Calculated properties

KZrTe$_2$, (11$\bar{2}$0) thin film, ~8 Å thick, indexed on the ordered crystal's axes, outermost K replaced by Rb by r²SCAN → WF 3.09 eV
SrCuPtGe$_2$ (space group I$\bar{4}$m2, #119) by PET-OMAD-S (machine-learned potential) (remark: without LO-TO splitting) → highest optical phonon frequency at Γ 215 cm-1
VNiGe (space group P2$_1$/m, #11), (010) surface plane, slab thickness = 10.1 Å by HSEsol+SOC → D(E) averaged from about 0.2 eV below to about 0.2 eV above E$_F$ 0.499 states/eV per atom
Hf$_3$ZrNb$_2$N$_6$ (space group P$\bar{6}$m2, #187), neutral hafnium on the zirconium site (HfZr), 48-atom host supercell by r²SCAN → avg. 1NN radial relaxation around the defect (+ outward, − inward) -0.022 Å, maximum atomic displacement in the host lattice 0.022 Å
ZrNb2MoN4 (space group P3m1), neutral N vacancy (next to 3 Mo and 3 Nb), 32-atom cell by r²SCAN → avg. 1NN radial relaxation around the defect (+ outward, − inward) -0.019 Å, maximum atomic displacement in the host lattice 0.075 Å
Mg$_3$PtPd, (001) thin film, ~9 Å thick ({110} of the parent tetragonal lattice), outermost Mg replaced by Li by r²SCAN → D(E) averaged from about 0.2 eV below to about 0.2 eV above E$_F$ 0.337 states/eV per atom
BaSr$_3$S$_4$ (space group Cmmm, #65), neutral barium on the strontium site (BaSr) (site 2 of 2), pure-element reservoirs, 48-atom supercell by MACE-MPA-0 (machine-learned potential) → E$_{form}$ 0.15 eV
LiTaCoAl (space group F$\bar{4}$3m, #216), (110) surface plane, slab thickness = 8.3 Å by LDA → WF 3.58 eV